At the HSE06-D3(BJ)//r2SCAN+rVV10 level, the reaction O-Hf(C5H5)(NMe2)2* + NH3 → O-Hf(C5H5)(NH2)(NMe2)* + HNMe2 (co-reactant's ligand exchange; following O-H* + HfCp(NMe2)3 → O-Hf(C5H5)(NMe2)2* + HNMe2; the grafted Hf is bonded to one O of the surface) on α-cristobalite SiO₂(101) surface with a single-silanol density of 4.9 nm⁻² (A = 1.63 nm² per surface cell) (remark: not checked against measurements; other bonds change too) shows a reaction energy ΔE, separated reactants → separated products of 0.11 eV, an E_rxn with the gaseous product still adsorbed, relative to the separated reactants of -0.30 eV and an energy required to desorb the gaseous product of 0.40 eV.